Computed values

1. Pm16TeSe7O48 in No. 2: HSE06 (remark: 4f levels left out) calculated band-gap energy (incl. SOC) 4.79 eV
2. TlBiO3 in No. 33, (110) surface plane: band alignment in G0W0 (on r2SCAN's bands) ionization energy (G0W0) 6.29 eV, depth of the G0W0 quasiparticle conduction band edge below the vacuum level 3.96 eV
3. Mg2CdS3 in No. 36: r2SCAN+U, scaled to measurement Mn²⁺ emission energy (r2SCAN+U) 2.33 eV
4. GaSiSe3 in No. 162: G0W0 with spin-orbit coupling calculated band-gap energy 1.76 eV
5. CaPb16Zn3Ti4Nb8O48 in No. 8: r²SCAN formation energy -2.26 eV per atom
6. SrAg2GeSe4 in No. 23: r2SCAN+rVV10 atomic volume 25.1 Å^3/atom
7. HfZn2Al in No. 123: PBEsol bulk modulus B_0 116 GPa
8. Zr2Zn3Ga in No. 166: r²SCAN bulk modulus B_0 117 GPa
9. Rh3Pd in No. 123: r²SCAN density 12.28 g/cm3, decomposition energy (negative if stable) 50 meV/atom, cohesive energy of the solid 5.04 eV per atom, N(E_F) 1.44 per eV per atom
10. Ni8Zn in No. 139, (100) surface plane: r²SCAN specific surface energy 2.30 J/m2
11. NaPaO3 in Pm-3m: HSE06 with spin-orbit coupling E_g (HSE06+SOC) 4.09 eV, spin-orbit split-off energy Δ_SO (HSE06) 1.947 eV, VB-edge spin splitting Δ_v from HSE06 0.000 meV, HSE06 linear spin-splitting constant α_VBM 0.00 eV Å, Rashba character of the spin texture around the valence band maximum in HSE06 0.00 %, HSE06 spin-splitting energy ΔE at the CBM 0.000 meV
12. Y3Ru(PO4)4 in No. 1: HSEsol net magnetization 0.00 μB per atom
13. Ti5CN4 in R-3m, (10-110) surface, slab: large: RPBE RPBE adsorption energy of F -1.43 eV
14. Rh4Pt5 in I4/mmm, no spin: r²SCAN calculated band-gap energy 0.00 eV
15. YHgCd2 in Cmcm, (010) surface: r²SCAN (remark: on (010), next to Cd and Y) kinetic barrier to dissociative adsorption of H2 gas with the r2SCAN meta-GGA 0.388 eV, r2SCAN dissociative adsorption energy of H2 (adjacent fragments) 0.07 eV, E_TS for H2 dissociation in r2SCAN 0.39 eV
16. Ag8Hg3Ge4MoO16 in No. 5, (11-1) surface plane: r²SCAN (remark: perhaps lowered by a distortion) specific surface energy 0.29 J/m2
17. CuAu-ordered Ga2AsP in P-4m2, (112) surface: r2SCAN+rVV10 specific surface energy 0.94 J/m2
18. BaMg5Sb4 in No. 164: r2SCAN+rVV10 elongation of the Wulff polyhedron 1, flatness of the crystal's equilibrium form 1.171, Wulff area fraction of the main facet family 71 %, Wulff-averaged surface energy 0.49 J/m2, formation energy ΔE_f for a 5 nm crystallite -0.589 eV per atom, Wulff crystal sphericity 0.86
19. zinc-blende InAs in No. 216, Ag(i): the study of a defect (r2SCAN+rVV10, against HSE06's band edges) E_f(defect) at E_F = (E_V + E_C)/2 for the most favorable chemical potentials 0.90 eV, formation energy of the interstitial with the Fermi level at midgap, referenced to the pure element 0.90 eV
20. PbVO3 in P4mm, neutral V vacancy, V-rich: r2SCAN+U ΔE_f 5.34 eV
21. SmCuGe in P63/mmc: r²SCAN density 7.92 g/cm3, decomposition energy (negative if stable) -66 meV/atom, N(E_F) 0.29 per eV per atom
22. AgMnO4 in No. 14: the study of doping limits (r2SCAN, against HSE06's band edges) n-type doping limit below the CBM -0.75 eV, min(n-type doping limit below CBM, p-type doping limit above VBM) -0.75 eV
23. CoCrO4 in No. 63: r2SCAN+U net magnetization 0.00 μB per atom
24. ZrVW in Imma: a learned potential, on slabs that it relaxed and DFT didn't area-weighted surface energy of the Wulff shape (MLIP-relaxed slabs, no DFT relaxation) 2.924 J/m2, relative area of the predominant {hkl} family on the equilibrium crystal shape (ECS), from MLIP-optimized slabs without DFT reoptimization 19 %, flatness of the Wulff polyhedron based on surface slabs relaxed only with a machine-learned force field 1, equilibrium crystal shape (ECS) elongation from MLFF-relaxed slabs without DFT relaxation 1.02, Wulff shape sphericity (MLIP-relaxed slabs, no DFT relaxation) 0.98
25. Sr2Sc2O5 in No. 12: r²SCAN atomic volume 14.0 Å^3/atom
26. MgRh3B2 in No. 191, (11-20) surface plane: r²SCAN specific surface energy 1.84 J/m2
27. Ba3GaO5 in No. 140: r²SCAN formation energy -2.52 eV per atom
28. orthorhombic perovskite KNbO3, (100) surface plane: r²SCAN specific surface energy 0.92 J/m2
29. Li2In3SbO8 in No. 212: r²SCAN density 5.65 g/cm3, decomposition energy (negative if stable) 38 meV/atom, cohesive energy of the solid 4.39 eV per atom
30. Ba3CrO6 in R-3: PBEsol net magnetization 0.00 μB per atom
31. BaMnB2O5 in No. 14: r2SCAN+U calculated E_g^dir 3.27 eV
32. ZrCuGa2 in P4/mmm, (110) surface: r²SCAN specific surface energy 1.75 J/m2